Simulation summary

- Ir₄Si₃As in Cmc2₁, start: r²SCAN: G₀W₀@r2SCAN τ_e at 2 eV (G₀W₀) 12.7 fs, inelastic mean free path (IMFP) of 2 eV electrons from G₀W₀ 4.0 nm, G0W0 quasiparticle lifetime of holes 2 eV below the Fermi level 7.0 fs, G0W0 hole inelastic mean free path at 2 eV 1.5 nm, inelastic mean free path (IMFP) of 5 eV electrons from G₀W₀ 1.4 nm
- Ta₄Nb₂C₅ in C2/m: G₀W₀@r2SCAN τ_e at 2 eV (G₀W₀) 9.4 fs, inelastic mean free path (IMFP) of 2 eV electrons from G₀W₀ 3.6 nm, inelastic mean free path (IMFP) of 5 eV electrons from G₀W₀ 0.7 nm, G0W0 quasiparticle lifetime of holes 2 eV below the Fermi level 11.4 fs, G0W0 hole inelastic mean free path at 2 eV 5.3 nm
- Sn₄As₃Se in I4/mmm, start: r²SCAN: G₀W₀@r2SCAN τ_e at 2 eV (G₀W₀) 14.4 fs, inelastic mean free path (IMFP) of 2 eV electrons from G₀W₀ 13.6 nm, G0W0 quasiparticle lifetime of holes 2 eV below the Fermi level 9.1 fs, G0W0 hole inelastic mean free path at 2 eV 6.9 nm, inelastic mean free path (IMFP) of 5 eV electrons from G₀W₀ 2.4 nm
- AlB2 in I41/amd: G₀W₀@r2SCAN τ_e at 2 eV (G₀W₀) 13.9 fs, inelastic mean free path (IMFP) of 2 eV electrons from G₀W₀ 14.2 nm, inelastic mean free path (IMFP) of 5 eV electrons from G₀W₀ 3.4 nm, G0W0 quasiparticle lifetime of holes 2 eV below the Fermi level 10.1 fs, G0W0 hole inelastic mean free path at 2 eV 9.9 nm
- Hf₄CN₃ in Pm3̄m: G₀W₀@r2SCAN τ_e at 2 eV (G₀W₀) 7.9 fs, inelastic mean free path (IMFP) of 2 eV electrons from G₀W₀ 6.6 nm, inelastic mean free path (IMFP) of 5 eV electrons from G₀W₀ 1.2 nm, G0W0 quasiparticle lifetime of holes 2 eV below the Fermi level 10.2 fs, G0W0 hole inelastic mean free path at 2 eV 6.9 nm
- RhTe₂ in Pnma, start: r²SCAN: G₀W₀@r2SCAN τ_e at 2 eV (G₀W₀) 6.0 fs, inelastic mean free path (IMFP) of 2 eV electrons from G₀W₀ 2.3 nm, G0W0 quasiparticle lifetime of holes 2 eV below the Fermi level 6.3 fs, G0W0 hole inelastic mean free path at 2 eV 1.3 nm, inelastic mean free path (IMFP) of 5 eV electrons from G₀W₀ 2.2 nm
- CuGe₂ in Fm3̄m: G₀W₀@r2SCAN τ_e at 2 eV (G₀W₀) 12.4 fs, inelastic mean free path (IMFP) of 2 eV electrons from G₀W₀ 18.0 nm, inelastic mean free path (IMFP) of 5 eV electrons from G₀W₀ 4.3 nm, G0W0 quasiparticle lifetime of holes 2 eV below the Fermi level 11.3 fs, G0W0 hole inelastic mean free path at 2 eV 10.7 nm
- Cu₃ZnGa₃ in R3̄m, start: r²SCAN: G₀W₀@r2SCAN τ_e at 2 eV (G₀W₀) 14.0 fs, inelastic mean free path (IMFP) of 2 eV electrons from G₀W₀ 12.6 nm, G0W0 quasiparticle lifetime of holes 2 eV below the Fermi level 16.5 fs, G0W0 hole inelastic mean free path at 2 eV 9.8 nm, inelastic mean free path (IMFP) of 5 eV electrons from G₀W₀ 3.7 nm